DFT results

Formula & System & Method & Ru–N(ring) distance [Å] & Shortest Ru–OH2 bond length [Å] & Ru–H2O bond length (max) [Å] \\
\hline
[Ru(C6H5N3)(H2O)5]²⁺ in aqueous solution & octahedral, singlet, ligand bound by 1 ring N, protonated at ring N; ligand, in any protonation state: benzotriazole & B3LYP-D4/C-PCM with no outer waters & 2.004 & 2.127 & 2.172 \\